Simulation summary

rev-vdW-DF2 gives CuGaO₂ [Cmc2₁] (ε_[001] = +1.6%, uniaxial) a total energy per atom referenced to zero strain of 0.659 meV per atom and a σ (uniaxial, tension positive) of 1.037 GPa.
PET-MAD-S 1.6 (machine-learned potential) gives NbNi3 [Pmmn] (+1.2% biaxial strain in the (010) plane) a total energy per atom referenced to zero strain of 4.028 meV per atom and an average in-plane stress (tensile positive) of 4.503 GPa.
PET-OMat-S (machine-learned potential) gives LiMg2 [P63/mmc] (-1% uniaxial strain along [0001]) a total energy per atom referenced to zero strain of 0.351 meV per atom and a σ (uniaxial, tension positive) of -0.556 GPa.
GGA-PBEsol gives SiP₂O₇ [P6₃/m] ((0001) plane strained biaxially by +3%, remaining dimensions unchanged) a total energy per atom referenced to zero strain of 8.655 meV per atom and an average in-plane stress (tensile positive) of 4.381 GPa.
GGA-PBEsol gives baddeleyite-type TiO2 [P21/c] (-1.5% biaxial strain in the (010) plane) a total energy per atom referenced to zero strain of 4.643 meV per atom and an average in-plane stress (tensile positive) of -4.569 GPa.
GGA-PBEsol predicts that ordered Cd₀.₂₅Zn₀.₂₅Hg₀.₅Te [P4̄2m] (ε_[001] = +1%, uniaxial) has a total energy per atom referenced to zero strain of 0.246 meV per atom and a σ (uniaxial, tension positive) of 0.279 GPa.
r²SCAN gives ordered Hf₀.₂₅Zr₀.₂₅Ti₀.₅O₂ [P422] (ε_[110] = -1.5%, uniaxial) a total energy per atom referenced to zero strain of 1.526 meV per atom and a σ (uniaxial, tension positive) of -2.927 GPa.
PET-OMAD-S+D3(BJ) (machine-learned potential) predicts that BaPbTi₂O₆ [Amm2] (under biaxial strain of -1.5% in the (001) plane) has a total energy per atom referenced to zero strain of 6.160 meV per atom and an average in-plane stress (tensile positive) of -5.527 GPa.
DFT-LDA gives SrTiO₃ [R3m] (under biaxial strain of +2.25% in the (112̄0) plane) (remark: doubtful: the cells may differ in a second way, such as a distortion that only some of them made, so their differences needn't come from the stated change) a total energy per atom referenced to zero strain of 11.44 meV per atom.
GGA-PBEsol predicts that Sr₂MgGe₂O₇ [P4̄2₁m] (ε_[001] = +0.5%, uniaxial) has a total energy per atom referenced to zero strain of 0.084 meV per atom and a σ (uniaxial, tension positive) of 0.543 GPa.
GFN1-xTB (tight binding) gives Bi₂Se₃ [Pnma] (under biaxial strain of +2% in the (100) plane) a total energy per atom referenced to zero strain of 6.777 meV per atom and an average in-plane stress (tensile positive) of 2.099 GPa.
GGA-PBEsol predicts that ordered GeS₀.₅Te₀.₅ [Pm] (under biaxial strain of +2% in the (001) plane) has a total energy per atom referenced to zero strain of 5.798 meV per atom and an average in-plane stress (tensile positive) of 1.932 GPa.
SevenNet-l3i5+D3(BJ) (machine-learned potential) gives a 2D sheet of GaTe (both in-plane lattice constants changed by +3%) a total energy per atom referenced to zero strain of 13.08 meV per atom and a mean normal membrane stress (tension positive) of 1.859 N/m.
PET-OMat-S+D3(BJ) (machine-learned potential) predicts that ordered In₀.₂₅Ga₀.₇₅Se [P3m1] (under biaxial strain of +2% in the (0001) plane) has a total energy per atom referenced to zero strain of 6.312 meV per atom and an average in-plane stress (tensile positive) of 1.877 GPa.
AM05 gives NbWO₄ [Cmmm] (under biaxial strain of -0.8% in the (001) plane) a total energy per atom referenced to zero strain of 2.385 meV per atom and an average in-plane stress (tensile positive) of -4.344 GPa.
PET-OMAD-S+D3(BJ) (machine-learned potential) gives ZnCdSSe [Pm] (+2% uniaxial strain along [010], other dimensions held) a total energy per atom referenced to zero strain of 2.828 meV per atom and a σ (uniaxial, tension positive) of 1.973 GPa.
GFN1-xTB (tight binding) gives AlAs (ε_[111] = +1.5%, uniaxial) a total energy per atom referenced to zero strain of 1.414 meV per atom and a σ (uniaxial, tension positive) of 1.420 GPa.
rigid-ion Morse (force field) predicts that rhombohedral BaTiO3 [R3m] (+1% uniaxial strain along [0001]) (remark: doubtful) has a total energy per atom referenced to zero strain of 1.223 meV per atom and a σ (uniaxial, tension positive) of 3.046 GPa.
GGA-PBE predicts that ordered Ga₂P₀.₅Sb₀.₅Bi [I4̄2m] (ε_[001] = +4.5%, uniaxial) has a total energy per atom referenced to zero strain of 9.270 meV per atom and a σ (uniaxial, tension positive) of 2.322 GPa.
PET-OMat-S (machine-learned potential) predicts that ordered Sn₀.₅Ge₀.₅ [P6₃mc] (ε_[112̄0] = +0.8%, uniaxial) has a total energy per atom referenced to zero strain of 0.309 meV per atom and a σ (uniaxial, tension positive) of 0.469 GPa.
r²SCAN predicts that ordered Hf₀.₂₅Zr₀.₇₅O₂ [Amm2] (under biaxial strain of -1% in the (001) plane) has a total energy per atom referenced to zero strain of 4.504 meV per atom and an average in-plane stress (tensile positive) of -6.125 GPa.
PET-OMAD-S (machine-learned potential) gives a 2D sheet of Al₂NCl (both in-plane lattice constants changed by +1.5%) a total energy per atom referenced to zero strain of 2.830 meV per atom and a mean normal membrane stress (tension positive) of 0.790 N/m.
GGA-PBEsol predicts that LiGeTaO5 [C2/c] (+1.2% uniaxial strain along [010]) has a total energy per atom referenced to zero strain of 0.690 meV per atom and a σ (uniaxial, tension positive) of 1.773 GPa.
GFN1-xTB (tight binding) gives Ga₃Al₃P₂As₄ [P3m1] (under +3.38% shear between [11̄00] and [0001]) a total energy per atom referenced to zero strain of 2.048 meV per atom and a stress in shear of 0.862 GPa.